DFT results

When one impact of a neutral 6.8 eV Xe atom on clean (111)-oriented platinum surface (incident at 45° from the normal, on a line that passes 1.61 Å from Pt at the top and 0.84 Å from Pt at the top, slab at 0 K) is calculated with r²SCAN molecular dynamics (remark: one trajectory, not a mean), the maximum Xe penetration depth (measured from the highest target atom, negative above it) is -2.05 Å, the distance of closest approach between the projectile and any Pt atom is 2.19 Å and the highest recoil energy among the slab's platinum atoms is 1.21 eV.

When the reaction OH* + HCOOH → O2CH* + H2O on a-Al2O3 with an OH site density of 7.2 sites/nm² (1.11 nm² cell, gas at 10 Pa) is calculated with transition-state theory on ωB97M-V//r²SCAN+rVV10 (remark: r2SCAN+rVV10 missed its lab check on sticking probabilities; includes a surface proton's move; one patch of a glass that a learned potential made; other bonds change too; the slab has a lower form; with estimated vibrations), the log10(net TOF / s⁻¹) at 150 °C, without competing reactions is 4.2, the log10(net TOF / s⁻¹) at 250 °C, without competing reactions is 4.4, the log10(net TOF / s⁻¹) at 350 °C, without competing reactions is 4.2 and the log10(net TOF / s⁻¹) at 450 °C, without competing reactions is 4.1.

We ran DFT-r2SCAN on a Si dangling bond with three Si back-bonds in the near-interface region of Si(001) covered by HfSiO4 (0.6 Å into the Si from interface 1, the upper (001) face of Si against HfSiO4, total charge 0, reaction: Si• + HF → Si-F + H) (remark: one path at one site in one model; the released atom ends up bonded, not free; not checked against measurements) and found that its EIS relative to neutral DB + HF(g) is -0.52 eV, its energy of the final state with respect to the neutral dangling bond plus free HF is 0.24 eV and its ΔE(∞), reactants and products each at infinite separation is 0.41 eV.

We ran r²SCAN+rVV10 on HCl adsorbed on Si(100)-(2×1), with one Br on each dimer atom (coverage 0.85 per nm², intact) and found that its min. nonbonded d(H···Br), H in adsorbate, Br in surface is 2.93 Å and its largest Δd(Cl-H) on adsorption is 0.006 Å.

When an O atom (neighbours Ga at 1.83 Å (which has 4 O), In at 2.08 Å (5 O), In at 2.08 Å (4 O); 2.09 Å from the defect) at an O vacancy holding one H (charge +1; as H on metal; the missing O was bonded to 4 In; nearest metals In at 2.1 Å, In at 2.2 Å, In at 2.3 Å, Ga at 3.3 Å and In at 3.6 Å) in amorphous InGaO_x (In/Ga = 1/2) is calculated with LAK on r²SCAN geometries (remark: such values missed their lab check; a learned potential made the glass), the ¹⁷O QCC (C_Q) is 4.98 MHz and the ηQ is 0.41.

When the (V(N)–V(Si)) defect complex in β-Si3N4 (P63/m, hexagonal) (on the N site with 3 Si neighbours at a mean 1.73 Å, net spin 3 μB at charge +2 and 2 μB at charge +1) is calculated with DFT-r2SCAN (remark: the same atoms are lower as another defect; the spin is unsure; one charge would lose its carrier to a band; such energies were too low in their lab check), the vertical emission energy for radiative electron capture at charge state +2 is 4.67 eV and the vertical photoionisation energy for hole release from charge state +2 is 0.32 eV.

We ran r²SCAN+rVV10 on polar o-HfO2 with 9.38% of the cations replaced by Pb and 4.69% of the O sites left vacant as compensation (stress-free, one quasi-random Hf29Pb3O61 cell, uniform polarization reversal with oxygen crossing the cation planes, through Pbcm) (remark: this method missed its lab check; real films switch at far lower fields) and found that its intrinsic switching field from the maximum slope of the energy path, forward is 16.1 MV/cm and its backward intrinsic coercive field (maximum-slope estimate from the switching path) is 17.6 MV/cm.

We ran HSE06-D3(BJ)//r²SCAN+rVV10 on the etch step (*Ge)Si(OH)3 + H2O(g) → *GeH + Si(OH)4(g) (H2O breaking the last Si-Ge back bond; once the site has reacted with 2 H2O) on Si0.5Ge0.5(100)-(2×1), with one H on each dimer atom (at the Si that starts bonded to O at 1.63, O at 1.64, O at 1.64 and Ge at 2.39 Å, whose 2.39 Å bond breaks, 1.22 nm² cell) (remark: not checked against measurements; may include the relief of strain in an etched pit; one random arrangement of the alloy) and found that its net energy change from isolated reactants to isolated products is -0.70 eV, its reaction energy from separated reactants to adsorbed products is -1.16 eV and its E_des of the gaseous product is 0.46 eV.

We ran ωB97X-D3(BJ) on the gas-phase protolysis Ga(C2H5)3 + N2H4 → Ga(NH2NH)(C2H5)2 + C2H6 and found that its entropy change from separated reactants to the transition state on the singlet potential energy surface at 298 K and 1 bar is -172.1 J/(mol K) and its ZPE correction to the singlet barrier height measured from the isolated reactants is -4.0 kJ/mol.

When a Ga atom (bonded to 4 O at 1.85 to 1.90 Å) (the higher in coupling of 2 such) in non-crystalline Ga2O3 (defect-free, quenched sample 2) is calculated with DFT-r2SCAN (remark: such values missed their lab check; a learned potential made the glass; the sign means little, as η is near 1), the ⁷¹Ga quadrupolar coupling constant C_Q is 17.0 MHz and the ηQ is 0.91.

We ran transition-state theory on r²SCAN+rVV10 on tetrakis(tert-butoxo)hafnium adsorbed on a full inhibitor layer of butylphosphonic acid (bound by BuPO3H2 + OH* → PC4H10O3* + H2O; 3.3 per nm²) on a-HfO2 with an OH site density of 6.7 sites/nm² (1.19 nm² cell, gas at 10 Pa) (remark: not checked against measurements; crowded by its periodic images; one patch of a glass that a learned potential made; with estimated vibrations) and found that its lg θeq for molecular adsorption at 250 °C, with no reactions considered is -8.2.

When a Zn atom (bonded to 4 O; 3.72 Å from the defect) at interstitial H (charge +1; as a hydroxyl; nearest metals In at 2.5 Å, Ga at 2.5 Å, In at 2.6 Å, Ga at 3.0 Å and Ga at 3.0 Å) in amorphous indium gallium zinc oxide with an atomic ratio of In:Ga:Zn = 1:2:1 is calculated with DFT-r2SCAN (remark: such values missed their lab check; a learned potential made the glass; includes a lasting rearrangement of the glass), the ⁶⁷Zn NMR quadrupolar coupling parameter C_Q is 11.8 MHz and the ηQ is 0.49.

We ran DFT-HSE06 on m-phase Hf0.5Zr0.5O2 (P21/c) with a carbon content of 3.12% of all cations (stress-free, one quasi-random Zr16Hf15CO64 cell) (remark: not checked against measurements) and found that its average ion-clamped dielectric constant ε∞ is 4.32.

When Pca2_1 Hf0.5Zr0.5O2:(La,Ce) with 6.25% La and 3.12% Ce on the cation sublattice and 1.56% charge-compensating V_O on the O sublattice (stress-free, one quasi-random Zr15Hf14La2CeO63 cell, single domain, axis 1 the long one and 3 along the polarization as counted from fluorite) is calculated with DFT-r2SCAN (remark: not checked against measurements), the C44 is 82 GPa, the C55 is 70 GPa and the C66 is 105 GPa.

When thermal ALD of CoSi2 on Si-terminated CoSi2(111) from CoCl2, then SiH4 (doses: 10 Pa for 2 s then 100 Pa for 10 s, with 5 s purges) is calculated with a mean-field microkinetic model on r²SCAN+rVV10//rev-vdW-DF2 (worse than guessing on published processes) (remark: this model missed its lab check; growth from the precursor alone may be false; some by-products' volatility is assumed; saturation is unsure, as dense layers rebuild the surface; unlimited, CVD-like growth from an endless supply of gas; the amount may depend on the film's assumed reach), the net number of Co atoms deposited per unit area per cycle at 300 °C is 38 atoms/nm², the net number of Si atoms deposited per unit area per cycle at 300 °C is 76 atoms/nm², the net number of Co atoms deposited per unit area per cycle at 400 °C is 30 atoms/nm² and the net number of Si atoms deposited per unit area per cycle at 400 °C is 60 atoms/nm².

We ran PBE0-D3(BJ) on gaseous La(hfac)3 (hfac: hexafluoroacetylacetonato) and found that its interatomic distance between the central lanthanum atom and the oxygen atom of the ligand is 2.407 Å, its central La atomic charge from intrinsic atomic orbitals is 1.45 e and its Bader partial charge on the La centre is 2.35 e.

When atomic F adsorbed on TiN(111), with a full layer of O in the places of the next N (coverage 1.08 per nm²) is calculated with r²SCAN+rVV10 (remark: an idealized termination; a bond of the surface opens), the surface deformation energy is 1.65 eV, the E_int between the deformed adsorbate and surface is -6.74 eV, the E_ads,nl (nonlocal dispersion part of the adsorption energy) is 0.05 eV, the zero-point energy change upon adsorption (ΔZPE) is 0.06 eV and the highest harmonic wavenumber of the adsorbate is 768 cm^-1.

We ran B3LYP-D4/C-PCM with no outer waters on the monocation [In(C6H6O7)(H2O)4]⁺ in water solution (pentagonal bipyramidal, singlet, ligand bound by 1 alcohol OH and 2 carboxyl O, protonated at carboxyl O and coordinated alcohol O; ligand, in any protonation state: citrate) and found that its maximum harmonic frequency ω_max is 3814 cm^-1.

We ran PBE0-D3(BJ) on r²SCAN+rVV10 geometries on one H2O molecule in amorphous SiOCN with 11% H (modelled as Si40O40N18C10H14) (remark: not checked against measurements; the glass is a bond-switching model; for the intact gas, which may also react with the glass; in some cells the top is approximate, as no saddle converged) and found that its median Ea for permeation (highest transition state on the easiest route through the glass vs. the free gas, n = 5 cells) is 0.10 eV and its median of ETS − E_min for diffusion over 5 cells (TS: highest point of the easiest path through the glass, min: lowest-energy site) is 0.84 eV.

We ran DFT-PBEsol on monoclinic ZrO2 (P21/c) (threefold O site) and found that its on-site IFC of O (softest axis) is 4.2 eV/Å², its on-site force constant of O along the intermediate principal axis is 12.8 eV/Å² and its on-site force constant of O along the stiffest direction is 23.3 eV/Å².

We ran r²SCAN+rVV10 on wurtzite AlN doped with B (16.7% of all cation sites), with the dopants filling adjacent c-planes in sequence (stress-free, Al40B8N48 cell, uniform polarization reversal through the layered hexagonal structure) and found that its ½ΔP on switching, c-axis component is 145.2 μC cm⁻², its average relative displacement of anions and cations on polarization reversal is 1.205 Å and its path-averaged dynamical charge of the anion is -2.97 e.

When gaseous Zr(NHMe)(OMe)3 is calculated with PBE0-D3(BJ), the interatomic distance between the central zirconium atom and the nitrogen atom of the ligand is 2.045 Å, the interatomic distance between the central zirconium atom and the oxygen atom of the ligand is 1.925 Å, the central Zr atomic charge from intrinsic atomic orbitals is 1.57 e and the Bader partial charge on the Zr centre is 2.59 e.

We ran HSE06 ΔSCF on r²SCAN+rVV10 geometries on a C atom (bonded to 3 H and C; 0.5 Å above the adsorbate-free surface's top heavy atom; one of 3 alike) of intact adsorbed Si(OEt)4 on clean surface of InGaZnO4 in the amorphous phase (coverage 0.86 per nm²) (remark: not checked against measurements; one small patch, and a learned potential made the glass; at best metastable, as a reacted form is lower) and found that its core-level C 1s binding-energy shift (relative to C bonded to 3 H and C in gaseous Si(OEt)4) is -0.19 eV.

We ran DFT-r2SCAN on a hydroxyl's H at interstitial H (charge -1; with two electrons trapped on metals) in amorphous Ga-Zn oxide (Ga:Zn = 1:1) (remark: such values missed their lab check, which had only other elements; a learned potential made the glass; some sites may ionize in a larger cell; most sites include a lasting rearrangement of the glass; most sites are probably less stable than at charge +1) and found that its mean magnitude of the ²H quadrupolar coupling constant C_Q over 8 sites is 0.238 MHz, its lowest absolute value of C_Q(²H) across 8 sites is 0.176 MHz, its ²H quadrupole coupling e²qQ/h (C_Q), largest magnitude among 8 sites is 0.285 MHz and its SD (1σ) of abs(C_Q) for ²H over 8 sites is 0.037 MHz.